First-principles data

| Compound | Space group | Case | Theory | Remark | Result |
|---|---|---|---|---|---|
| aqueous oxidation of the Ge-Ge bond of Ge(OH)2-Ge on an edge of a ten-atom cage cut from germanium and capped with H, as on a (100) face (a cluster model of germanium) by HO2⁻ | - | 3 further explicit waters, etchant at 1 mol/L, multistep oxidation | ωB97M-V/SMD//B3LYP-D4 | this method missed its lab check; the change with temperature is unreliable; ωB97M-V's barriers for Ge and SiGe are far above those from measured etch rates | Gibbs energy of activation at 80 °C taken as the largest increase from the reactants or any preceding minimum 78.4 kJ mol⁻¹; common logarithm of the transition-state theory (TST) rate per bond per second in 1 molar etchant at 80 °C 1.3 |
| low quartz (SiO2) | - | complex formed by As substituting for Si and Hf substituting for Si, charge 0, spin 1/2, about C1 symmetry, nucleus: O with 1 Si at 1.63 Å and 1 As at 1.75 Å, 1.75 Å from the atom with the most spin | HSE | this charge is never the stable one | smallest-magnitude principal value of the ¹⁷O hyperfine tensor -28.9 MHz; intermediate-magnitude principal value of the ¹⁷O hyperfine tensor -29.1 MHz; largest-magnitude principal value of the ¹⁷O hyperfine tensor -58.2 MHz; core-polarization contribution to the ¹⁷O isotropic hyperfine coupling constant 6.88 MHz |
| 4H-SiC | - | complex formed by Sc substituting for Si and a missing C atom, on the hexagonal site of C and the quasi-cubic site of Si, net spin 0 μB at charge -1 and 1 μB at charge -2 | r2SCAN + one-dimensional multiphonon theory with HSE06 coupling | the spin is unsure; a lower electronic state was found; such values missed their lab check badly, and real capture can be far faster | direct multiphonon electron capture cross-section at 300 K, charge state -1 2.8e-18 cm² |
| In2O3 (amorphous) | - | O atom (bonded to 3 In; 3.61 Å from the defect) at two interstitial H from a split H2 (charge 0; as one H on metal and a hydroxyl; the metals nearest to either H are In at 1.9 Å, In at 2.1 Å, In at 2.6 Å, In at 2.6 Å and In at 3.1 Å) | r²SCAN | not checked against measurements; a learned potential made the glass; includes a lasting rearrangement of the glass; with the core hole its sign may differ | initial-state contribution to the O 1s binding energy shift from the average over O atoms in the defect-free film -0.46 eV; initial-state oxygen 1s core-electron binding energy minus that of the same atom without the defect -0.15 eV |
| an N vacancy with added O near the interface of Si3N4 on the polar faces of GaN | - | 1.5 Å into the amorphous Si3N4 from interface 1, the Ga face, (0001), of GaN against Si3N4 | TASK | one site in one model; a metastable level in HSE06; the defect moves or rebonds away from this site; the same calculation in HSE06 missed its lab check | ε(+1/0) − E_VBM, GaN 2.70 eV |
| Si0.5Ge0.5(100)-(2×1):H surface (one H per dimer atom) | - | reaction Si-H* + SiCl4 → Si-SiCl3* + HCl (ligand exchange on a hydrogen-ended surface), 1.22 nm² cell | transition-state theory on ωB97M-V//r2SCAN+rVV10 | not checked against measurements; one random arrangement of the alloy | log10 of the reaction rate per free site in s⁻¹ from the gas at 1 Torr and 100 °C -21.7; log10 of the reaction rate per free site in s⁻¹ from the gas at 1 Torr and 200 °C -16.6; log10 of the reaction rate per free site in s⁻¹ from the gas at 1 Torr and 300 °C -13.3; log10 of the reaction rate per free site in s⁻¹ from the gas at 1 Torr and 400 °C -10.9; base-10 logarithm of the rate constant (s⁻¹) at 100 °C, with the adsorbed state as the initial state -15.3; base-10 logarithm of the rate constant (s⁻¹) at 200 °C, with the adsorbed state as the initial state -9.4 |
| RhSi | Pnma, orthorhombic | migration of the Na interstitial, axes b < a < c | PBEsol on r2SCAN geometries | not checked against measurements | energy barrier for migration parallel to [010] 1.05 eV; migration barrier within the (100) plane 1.34 eV; activation energy for migration in three dimensions 1.67 eV; transition-state solution energy of Na, highest saddle, vs. elemental bulk Na 5.71 eV; relative energy of the true interstitial configuration, referenced to the most stable configuration with the atom on a host site 0.24 eV; interstitial migration energy Em along a path that never takes a substitutional site 1.10 eV |
| O vacancy near the interface of HfO2/SiO2 on Si(001) | - | 2.3 Å into the amorphous SiO2 from interface 3, the second interface of SiO2 with HfO2, at a site bonded to 2 Si | HSE | one site in one model; includes a wider rearrangement of the stack; not converged with the cell's size; this method missed its lab check | U_eff = E(q+1) + E(q−1) − 2E(q) at q = +1 -2.10 eV |
| an O vacancy near the interface of SiO2 on Si0.75Ge0.25(001) strained to Si | - | 0.9 Å into the Si0.75Ge0.25 from interface 1, total charge 0, reaction: Si-Si + H2O → Si-OH + H-Si | r2SCAN+rVV10 | one path at one site in one model; the bonds that change differ from those named; the reactants have a lower arrangement; not checked against measurements | relative energy of the initial state (zero: separated neutral site and H2O gas molecule) -0.32 eV |
| bare NiAl(110) | - | ordered monolayer of the sulfonic acid C6H6O3S (R-SO3H → RSO3* + ½ H2, R = phenyl), 4.33 molecules per nm², 2 per cell | rev-vdW-DF2 | this kind of calculation missed its lab check; such tilts were far too large | tail tilt ⟨θ⟩ from the surface normal 15.5 deg |
| H_ad on free-standing ML WSi2N4 | - | - | HSE | - | most stable charge state for EF at midgap -1 e; most positive stable charge state 1 e; smallest stable q (signed) -1 e |
| SnSSe (S/Sn/Se, bottom to top) atop monolayer SnSe2, AbC AcB stacking | - | sites lettered from the bottom, anions in capitals, strained to a common lattice | LDA | not checked against measurements | spacing of the atomic planes bounding the van der Waals gap 2.750 Å; electrostatic potential difference (vacuum above minus vacuum below) 207.7 mV; rigid-layer shear mode frequency 19.9 1/cm; ω_LBM (rigid layers) 31.6 1/cm |
| hexagonal BN | - | complex formed by Be substituting for B and Be substituting for B, at the measured lattice, charge 0, spin 1, about C1 symmetry, nucleus: B with 3 N at 1.44 to 1.46 Å, 3.97 Å from the atom with the most spin | HSE | - | CQ(¹¹B) 3.74 MHz; EFG asymmetry parameter η 0.14; ∫(ρ↑ − ρ↓) dV over the atom's Voronoi cell -0.006 electrons; PAW-sphere s spin population of the atom -0.004 electrons; net p-electron spin within the atom's projector augmented-wave sphere -0.014 electrons |
| Ti(OiPr)4 adsorbed on fluorinated rutile TiO2(110), with 5.2 terminal F and 5.2 bridging F per nm² | - | coverage 0.65 per nm², intact | HSE06-D3//r2SCAN+rVV10 | not checked against measurements; partly dissociated, with a bond stretched by over 18%; depends on the slab's thickness; the surface is metastable, as it has a lower form; at best metastable, as a reacted form is lower in r2SCAN+rVV10 | energy of adsorption, negative when adsorption is favorable -0.95 eV |
| Li and B co-doped wurtzite ZnO (25% and 25% of cation sites, respectively) | - | stress-free, one quasi-random Zn24Li12B12O48 cell | r2SCAN+rVV10 | - | mean u parameter 0.3882 |
| clean Co(0001) | - | surface Co atom (bonded to 9 Co, and to I of the adsorbate; level with the adsorbate-free surface's top heavy atom; one of 3 alike) beside reacted HI (split into I (on Co) and H (on Co)), coverage 1.19 per nm² | r2SCAN ΔSCF on r2SCAN+rVV10 geometries | its lab check passed, but had no case like this; its calibration, in a metal, may not carry over; other products may be lower; about the mean of a spin-split line | Co 2p3/2 core-level binding energy relative to EF (calibrated against one experimental peak) 778.27 eV |